formula; space group; system; functional; remark; result
LaOs2Si2 (lanthanum osmium silicide); I4/mmm, No. 139; (100) surface plane, t_film = 8.4 Å; BLYP; -; density of states within about 0.2 eV of the Fermi energy 0.854 states/eV per atom
SnGe (tin germanide); Fmmm, No. 69; -; r²SCAN+SOC; -; "density of states within about 0.2 eV of the Fermi energy 0.351 states/eV per atom; average electron speed at the Fermi level 9.348 10⁵ m/s"
CsCl-type MgPd; Pm-3m; (110) surface, 4.5 Å film; LDA (VWN); -; density of states within about 0.2 eV of the Fermi energy 0.352 states/eV per atom
intermetallic CoPd(110) surface; Pmmm, No. 47; t_film = 4.2 Å; r2SCAN; -; "density of states within about 0.2 eV of the Fermi energy 0.765 states/eV per atom; electron spin polarization in an energy window around EF -56.87 %; largest on-site spin moment 2.191 μ_B"
Ta3GeSi5; -; (001)-oriented film, thickness ≈ 13 Å, indexed as {0001} in the underlying hexagonal cell; PBE; -; density of states within about 0.2 eV of the Fermi energy 0.632 states/eV per atom
intermetallic HfNi3; P6_3/mmc, No. 194; -; PBE; -; density of states within about 0.2 eV of the Fermi energy 0.257 states/eV per atom
TiWGe2Si2; F222; (110) surface, 4.1 Å film; LDA; -; density of states within about 0.2 eV of the Fermi energy 0.552 states/eV per atom
YInN2 (yttrium indium nitride); P4/mmm, No. 123; (110) surface plane, t_film = 7.2 Å; PBEsol; doubtful; density of states within about 0.2 eV of the Fermi energy 0.080 states/eV per atom